Compound, Space group, Method, Energy of formation [eV per atom]
orthorhombic SrTaSn2Si2, #38, DFT-PBEsol, 0.2